formula; case; functional; remark; result
clean (101) face of TiO2 in the anatase structure; N atom (bonded to 3 H, and to Ti of the surface) of intact adsorbed NH3, θ = 0.86 nm⁻²; r2SCAN+rVV10; -; "shortest bond length N-H 1.01 Å; longest bond length N-H 1.02 Å; bond length N-Ti (to the surface) 2.26 Å; height above the adsorbate-free surface's top heavy atom 1.3 Å"
V_O near the a-La2O3/a-HfO2 interface; 5.4 Å into the amorphous HfO2 from interface 1, total charge +1, reaction: H in the O vacancy → the vacancy + H on a nearby anion; HISS; "one path at one site in one model; not checked against measurements"; reaction energy (final less initial state) 2.76 eV
gaseous Ni(OH)(dmap); name: (1-dimethylamino-2-propoxo)(hydroxo)nickel; binary-encounter-Bethe (BEB) theory on Hartree-Fock orbitals with an ωB97M-V threshold; "not checked against measurements; its ionization threshold is unsure"; "peak total electron-impact ionization cross section 19.7 Å²; electron energy at the peak of the ionization cross section 90 eV"
oxygen vacancy (V_O) in the vicinity of the β-Ga2O3(-201)/amorphous SiO2 interface; 5.8 Å from interface 2 in a-SiO2, coordinated by 2 Si; TASK; "one site in one model; not converged with the cell's size; the same calculation in HSE06 missed its lab check"; effective correlation energy U (charge +1) -2.23 eV